Calculated properties

With transition-state theory on ωB97M-V//r²SCAN+rVV10, we obtain for pentakis(dimethylamido)tantalum adsorbed on a full inhibitor layer of bis(dimethylamino)dimethylsilane (bound by SiMe2(NMe2)2 + H* → SiC4H12N* + C2H7N; 0.7 per nm²) on amorphous SiO₂ with a methylated surface, used as a model of SiOCH, having 2.8 Si-CH₃ and 1.4 OH per square nanometer (1.45 nm² supercell) (remark: not checked against measurements; one patch of a glass that a learned potential made; the slab may have a lower form; with estimated vibrations) a base-10 logarithm of the rate constant for desorption of the intact molecule in s⁻¹ at 150 °C of 10.8 and a base-10 logarithm of the rate constant for desorption of the intact molecule in s⁻¹ at 250 °C of 12.5.
With r²SCAN+rVV10, we obtain for lithium- and silicon-codoped wurtzite AlN, with 12.5% and 25% of cation sites occupied, respectively (zero stress, one Al₃₀Si₁₂Li₆N₄₈ special quasirandom structure (SQS)) a mass density ρ of 3.197 g/cm3, an effective polar phonon frequency perpendicular to c of 659 cm-1 and an effective polar phonon frequency along c of 608 cm-1.
Calculations on an O atom (bonded to 3 In and 1 Zn; 2.50 Å from the defect) at an O vacancy (charge +2; the missing O was bonded to 4 In; nearest metals In at 2.1 Å, In at 2.2 Å, In at 2.3 Å, In at 2.3 Å and In at 3.4 Å) in amorphous In-Zn oxide (In:Zn = 5:1) with LAK on r²SCAN geometries (remark: such values missed their lab check; a learned potential made the glass; includes a lasting rearrangement of the glass) yield an oxygen-17 quadrupolar coupling C_Q of 2.37 MHz.
Calculations on hydrogen trapped by the silicon vacancy in hexagonal Pd₂Si (P-62m) (energetically most favorable Si site, H adjacent to 3 Pd) with PBEsol on rescaled r²SCAN geometries (remark: not checked against measurements) yield an interstitial H–vacancy binding energy without zero-point correction (positive = attractive) of 0.75 eV and a trapping energy of interstitial hydrogen at the vacancy (positive if trapping is favourable, including r2SCAN zero-point energy) of 0.74 eV.
Calculations on pyridine adsorbed on Si(100)-(2×1), with one NH2 and one H on each dimer, and every NH2 on the same side of the row (molecular adsorption, coverage 0.85 nm⁻²) with rev-vdW-DF2//r²SCAN+rVV10 (remark: not checked against measurements) yield an Ead (negative values indicate attraction to the surface) of -0.49 eV.
With r²SCAN+rVV10//rev-vdW-DF2, we obtain for the loss of one H atom from adsorbed AlHCl to the Rh(111) surface, leaving AlCl* and H* (remark: the same calculation in rev-vdW-DF2 missed its lab check; a bond is so stretched that an adsorbate may be little more than its pieces; the slab's lower magnetic state isn't used) an activation energy (Ea) relative to the adsorbed reactant state of 0.03 eV.
With LAK on r²SCAN geometries, we obtain for a Zn atom (bonded to 4 O; 3.60 Å from the defect) at an O vacancy holding one H (charge -1; as H on metal; the missing O was bonded to 2 Ga and 2 Zn; nearest metals Ga at 1.5 Å, Ga at 1.6 Å, Zn at 1.9 Å, Zn at 2.4 Å and Zn at 2.9 Å) in amorphous Ga-Zn oxide (Ga:Zn = 1:1) (remark: such values missed their lab check; a learned potential made the glass; metals trap two of the electrons, and in HSE06 such forms are almost never as stable as charge +1) a ⁶⁷Zn quadrupolar coupling constant C_Q of -16.3 MHz.
Calculations on an O atom (bonded to 2 In and 1 Ga; 2.80 Å from the defect) at interstitial H (charge -1; as a hydroxyl; nearest metals Ga at 2.3 Å, In at 2.7 Å, Ga at 2.9 Å, In at 2.9 Å and Ga at 2.9 Å) in amorphous InGaZnO_x (In/Ga/Zn molar ratio 2/2/1) with HSE06 on r²SCAN geometries (remark: such values missed their lab check; a learned potential made the glass; metals trap two of the electrons, and in HSE06 such forms are almost never as stable as charge +1) yield an oxygen-17 quadrupolar coupling C_Q of 5.67 MHz.
With LAK on r²SCAN geometries, we obtain for an O atom (bonded to 2 In and 1 Ga; 2.73 Å from the defect) at interstitial H (charge +1; as a hydroxyl; nearest metals In at 2.7 Å, In at 2.7 Å, Ga at 2.8 Å, In at 2.8 Å and In at 2.9 Å) in amorphous In-Ga mixed oxide with a molar In-to-Ga ratio of 1:1 (remark: such values missed their lab check; a learned potential made the glass; includes a lasting rearrangement of the glass) an oxygen-17 quadrupolar coupling C_Q of 4.67 MHz.
With r²SCAN+rVV10//rev-vdW-DF2, we obtain for Si-terminated PtSi(011) slab (axes b < a < c) carrying adsorbed SiFI₃ (remark: the same calculation in rev-vdW-DF2 missed its lab check on binding energies; a pose with a barely broken bond is lower; some starts fell apart, so it may be short-lived) an adsorption free energy in the harmonic approximation at 200 °C and 10 Pa of 0.65 eV, an adsorption free energy in the harmonic approximation at 300 °C and 10 Pa of 0.92 eV and an adsorption free energy in the harmonic approximation at 400 °C and 10 Pa of 1.19 eV.
Calculations on a C atom (bonded to 3 H and Al, and to Mg of the surface) of intact adsorbed AlMe3 on MgO(100) (clean surface) (surface coverage 0.71 nm⁻²) with r²SCAN+rVV10 yield a min. C-H bond distance of 1.09 Å, a distance from C to its farthest bonded H neighbor of 1.10 Å, an internuclear distance of the carbon-aluminum bond of 2.01 Å, a distance from adsorbate C to the bonded surface Mg atom of 2.53 Å and a perpendicular height above the outermost heavy atom of the adsorbate-free substrate of 2.6 Å.
Calculations on HfO₂:(V,N) in the polar Pca2₁ phase, 6.25% cation-site V and 3.12% anion-site N (zero stress, one Hf₃₀V₂O₆₂N₂ special quasirandom structure (SQS)) with LDA yield a mean static k value at fixed strain of 23.3, a clamped static relative permittivity along a (long axis) of 20.5, a κ along b (static, fixed strain) of 25.3 and an εc at fixed strain (static, polar axis) of 24.1.
With r²SCAN+rVV10 on rev-vdW-DF2 geometries, we obtain for an ordered monolayer of the amine C10H6F17N (R-NH2 → RNH2*, R = 1H,1H,2H,2H-perfluorodecyl) on unmodified HfO₂(001) in the monoclinic phase (1.9 × 10¹⁴ molecules/cm², 1 per cell) (remark: not checked against measurements) an energy of reaction per attached molecule starting from the unfunctionalised substrate and the gas (negative if downhill) of -2.48 eV.
Calculations on the reaction B-C + HF → B-F + H-C of one molecule with one B-C bond in a-SiBCN containing 8 at.% H (Si₂₈B₂₄N₅₄C₈H₁₀ cell) (at one 1.57 Å bond picked as typical, with the attacked B bonded to 2 N and 1 C, and the leaving C to 2 B and 2 Si at angles of 108°, 113° and 114° to the bond, in the product) with r²SCAN+rVV10 (remark: the glass is a bond-switching model; the molecule splits at another bond first) yield a distance between the attacked B and the leaving C of 2.77 Å, a separation between the B under attack and the incoming molecule's F of 1.35 Å, a F–H distance (F from the molecule, H the transferred atom) of 2.46 Å and a distance between the leaving-group carbon and the transferring hydrogen of 1.07 Å.
Calculations on an unsupported nanowire of diameter 1.04 nm with its axis along [110], made of cubic Mo (Im-3m) (24 atoms/cell) with r2SCAN (remark: magnetic here, unlike the bulk, perhaps spuriously) yield a largest local magnetic moment on any atom of 0.17 Bohr magnetons, a minimum local magnetic moment (negative if antiparallel to the largest) of -0.04 Bohr magnetons and a Σμ_i over all atoms in the 24-atom cell of 0.64 Bohr magnetons.
Calculations on SiF₃⁻ formation through loss of neutral SiH₃ in DEA to gaseous Si(SiH₃)F₃ with CCSD(T)//ωB97X-D3(BJ) (remark: not checked against measurements) yield a reaction threshold energy from thermochemistry at 0 K of 1.17 eV.